SiH(NMe2)3 adsorbed on bare bixbyite In2O3(111), coverage 0.56 per nm², reacted: split into SiC6H18N3 (on In and O) and H (on O), 1 Si-H bond opened by r2SCAN+rVV10 (remark: not checked against measurements; electrons probably enter the slab's conduction band, so it's sensitive to the cell and method; other products may be lower) -> reactive adsorption energy from the gas (negative if exothermic) -3.98 eV
a 6-atom Ni cluster on monolayer 1T-PtSe2, lowest form found, unreacted with the surface by HSE06+D3(BJ)//r2SCAN+rVV10 (remark: the same calculation in r2SCAN+rVV10 missed its lab check; a larger cell may hold a lower, longer shape; rests on an intact structure that is metastable against reacting with the surface; the program warned about an electronic state) -> binding energy per atom against isolated adatoms (positive if bound) 0.76 eV, binding energy per atom against free atoms (positive if bound) 2.39 eV, energy to split into adsorbed clusters of 4 and 2 atoms 1.64 eV
Si-C cleavage by NH2O⁻(aq) in Si(OH)F2-CH2SiH3 (cluster model for SiC or SiCO), 3 additional explicit water molecules, 1 M etchant, associative mechanism by PBE0-D3(BJ)/SMD//B3LYP-D4 (remark: this method missed its lab check; the change with temperature is unreliable) -> log10 of the Eyring rate per bond in s⁻¹ (80 °C, 1 mol/L of etchant) -4.3
gas-phase dissociation SiCl3(iPr-amd)⁺ → SiCl2(iPr-amd)⁺ + Cl, iPr-amd: N,N'-diisopropylacetamidinato by ωB97M-V//ωB97X-D3(BJ) (remark: not checked against measurements) -> dissociation energy at 0 K 0.83 eV
alpha-quartz GeO2, defect pair of Ge-site Al and Ge-site Hf, charge 0, spin 1/2, about C1 symmetry, nucleus: O with 1 Ge at 1.74 Å and 1 Al at 1.75 Å, 2.46 Å from the atom with the most spin by r2SCAN on HSE06 geometries (remark: HSE06, which gave the structure, may spread the hole too far; in a test radical the isotropic part was over 25% off the all-electron value) -> isotropic ¹⁷O hyperfine coupling a -41.3 MHz, axial ¹⁷O hyperfine coupling b (A∥ = a + 2b) -46.5 MHz
Gd-doped antipolar orthorhombic Pbca Hf0.5Zr0.5O2 with 12.5% Gd on the cation sites and 3.12% charge-compensating O vacancies on the O sites, lattice-matched to the polar phase's (001) plane under -2% biaxial strain, own minimum-energy orientation, cation disorder from a single Hf14Zr14Gd4O62 SQS by HSE06 on r2SCAN+rVV10 geometries (remark: not checked against measurements) -> energy relative to the polar Pca21 film -31.7 meV per formula unit
fluorine-assisted abstraction CH3OH* + F* → CH3O* + HF* on Ru(0001) precovered with 11.8 F per nm², A = 1.02 nm² by rev-vdW-DF2 (remark: this method missed its lab check on clean surfaces' barriers; only an estimate, as no saddle converged; it binds differently on the clean surface) -> energy of the transition state less that on the clean surface, both relative to the gas 1.04 eV
amorphous In-Ga-Zn oxide (In:Ga:Zn = 1:2:1), O atom (bonded to 1 In and 2 Ga; 3.08 Å from the defect) at an O vacancy (charge +2; the missing O was bonded to 1 In, 1 Ga and 1 Zn; nearest metals In at 2.1 Å, Zn at 2.3 Å, Ga at 2.6 Å, Ga at 3.7 Å and Ga at 3.9 Å) by HSE06 on r2SCAN geometries (remark: such values missed their lab check; a learned potential made the glass) -> quadrupole coupling C_Q of ¹⁷O 5.19 MHz